Simulation summary

DFT-r2SCAN run on tetragonal SrRhGa6 (space group P4/mmm), neutral interstitial Rh (Rh_i), 32-atom cell, from the pure elements finished: formation enthalpy = -0.50 eV
SCAN+rVV10 run on hexagonal YPd2Si (space group P6_3/mmc), (10-10) facet, 7.3 Å film finished: E_vac − EF = 3.73 eV
rVV10 run on monoclinic Pt2S2SeTe (space group Cm), neutral Se-on-Te antisite defect (SeTe) (site 2 of 2), 36-atom cell, from the pure elements finished: formation enthalpy = -0.10 eV
PET-OMat-S (machine-learned potential) run on monoclinic Ag2TeSeS (space group Cm) finished: bulk modulus B0 = 22 GPa
WC run on rhombohedral YSbO3 (space group R3m) finished: theoretical band-gap energy = 3.49 eV
DFT-r2SCAN run on HfSn4S9Se, neutral vacant S site (VS) (site 2 of 9) in a sheet, 30-atom cell finished: ionisation energy = 5.70 eV
rev-vdW-DF2 run on tetragonal MgNiAu6 (space group P4/mmm), Ca substitutional on Mg (CaMg), 1 in 4 (remark: doubtful: it includes the strain energy of another functional's geometry) finished: ΔE_sub = -0.36 eV
SevenNet-l3i5 (machine-learned potential) run on monoclinic AcLaTl2Te2Se2 (space group P2/m) finished: shear sound speed (polycrystalline) = 1.373 km s⁻¹, θD from elastic constants = 136.1 K